Computed values

Compound; Space group; System; Functional; Remark; Result; measured
NaTi2Cl6; P-31m, #162; -; MGGAC; -; largest spin moment on one atom 1.289 μB; -
Ru7Co3; P-6m2; -; LDA; -; "density of states within about 0.4 eV of the Fermi level 1.078 states/eV per atom; spin polarisation near the Fermi level -2.23 %; largest spin moment on one atom 0.939 μB"; -
Ta2WMo3N4; P4mm, #99; (110) slab, 4.2 Å slab; BEEF-vdW; doubtful: it includes the strain energy of another functional's geometry; surface energy 2.0 J/m²; -
SbSeCl; P63mc, #186; atomically thin sheet, 3 monolayers; LDA; doubtful; ionization potential 6.6 eV; -
WMoS2Te2; Pm; neutral W vacancy (site 1 of 2), 24-atom cell; HSE06; -; calculated gap between filled and empty levels 0.000 eV; -
Ba2SrAg2; P4/mbm, #127; neutral Ba-on-Sr antisite, 30 atoms per supercell, pure elements as reference; PBEsol; -; formation energy 0.1 eV; -
As2SSe2; C2/m, #12; substitutional Sb on the As site (6-fold site), 1-in-12 replacement; HSE06+D3(BJ); -; "calculated widest gap near the Fermi level 1.047 eV; calculated gap between filled and empty levels 1.047 eV"; undoped As2SSe2 (amorphous): optical gap = 1.94 eV
WSi5C5N; P1, #1; far configuration; PBEsol; doubtful: the cell, or its vacuum, may be too small for this result; interaction energy of the pair (negative for attraction) -0.094 eV; -
In3Al2AsSb4; Imm2, #44; -; r2SCAN; -; "calculated widest gap near the Fermi level 0.545 eV; calculated gap between filled and empty levels 0.545 eV"; -
Si6CSn2Ge3; C2, #5; -; r2SCAN; -; "density 4.260 g/cm³; mean distance to the nearest neighbour 2.227 Å; lattice constant a 12.14 Å; lattice constant b 5.497 Å; lattice constant c 7.793 Å; β of the conventional cell 107.7 °"; -
SnGe9; Cm, #8; substitutional B on the Ge site (site 4 of 5), 1-in-27 replacement; r2SCAN; -; substitution energy 1.0 eV; -
Pb2Sn2SeTe3; C2/m; -; r2SCAN; doubtful; hole mass (harmonic mean over directions) 0.083 m_e; -
Pd; Fm-3m; -; r2SCAN; -; density of states within about 0.4 eV of the Fermi level 1.757 states/eV per atom; -
VMoF6; R-3; (10-10) surface, 7.4 Å film; r2SCAN+rVV10; doubtful: it includes the strain energy of another functional's geometry; surface energy 1.1 J/m²; -
CoC4N2H8O4; C2/m, #12; atomically thin sheet, 2 monolayers; r2SCAN+rVV10; -; ionization potential 5.0 eV; -
Mn2Ga2Si; P-3m1; (0001) surface, 10.0 Å film; rMS-RPBEl; -; net magnetic moment 0.9 μB per atom; -
full-Heusler MnCo2Si; -; substitutional Ir on the Co site, 1-in-16 replacement; PBEsol+DMFT; -; "largest lasting moment of a d shell in the paramagnet 3.336 μB; largest instantaneous moment of a d shell 3.530 μB"; -
Au2Ga5; -; slab model of the (001) surface, ~10 Å thick, indexed on the ordered crystal's axes; HSE06; -; density of states within about 0.2 eV of the Fermi level 0.266 states/eV per atom; -
Co2In2SnSb; Cm, #8; -; PET-OMat-S (machine-learned potential); -; volume 20 Å³ per atom; -
LiTaO2; P63/mmc, #194; (11-20) slab, 4.3 Å slab; r2SCAN; -; "mean distance to the nearest neighbour 1.926 Å; distance between the film's outermost nuclei 2.917 Å; shortest distance between two atoms 1.900 Å"; -
MnNi5; Cmmm, #65; (100) slab, 7.0 Å slab; r2SCAN; -; calculated band gap 0.0 eV; -
BaSrPt2Ga2; P-3m1; (11-20) surface, 4.4 Å film; r2SCAN; -; work function 2.7 eV; -
La3Ga4Cl; I4/mcm, #140; substitutional Ge on the Ga site, 1-in-16 replacement; AM05; -; density of states within about 0.4 eV of the Fermi level 0.421 states/eV per atom; -
Ag2In3Bi; Fmm2, #42; -; r2SCAN; -; formation energy 0.0 eV per atom; -
ZnReF6; R-3, #148; -; r2SCAN; doubtful; hole mass (harmonic mean over directions) 5.346 m_e; -
CsScS2; R3m, #160; -; PBEsol; doubtful; hole mass (harmonic mean over directions) 0.555 m_e; -
SrCaZn2Si2; P-3m1, #164; neutral Ca-on-Zn antisite, 24 atoms per supercell, pure elements as reference; r2SCAN+SOC; -; formation energy 1.9 eV; -
FeCo3Si4; R3, #146; neutral Co-on-Si antisite (next to 5 Co, 2 Fe and 6 Si), supercell size: 32 atoms; PBEsol; -; "density of states within about 0.4 eV of the Fermi level 0.710 states/eV per atom; spin polarisation near the Fermi level -22.04 %; net spin moment of the cell 7.071 μB; largest spin moment on one atom 1.688 μB"; -
Ag2CuSnSe4; I-4; Fe substituting for Cu, 1 in 4; LDA; doubtful: it includes the strain energy of another functional's geometry; substitution energy 0.1 eV; -
Hf3Ti2N5; I4/mmm, #139; -; PBEsol; -; density of states within about 0.4 eV of the Fermi level 0.386 states/eV per atom; -
GaAl3As4; I-42m, #121; substitutional Zn on the Al site (site 1 of 2), 1-in-15 replacement; WC; doubtful: it includes the strain energy of another functional's geometry; substitution energy 1.1 eV; -
L10 AuCu; -; (101) slab, 11.1 Å slab; HSE06; -; density of states within about 0.2 eV of the Fermi level 0.225 states/eV per atom; -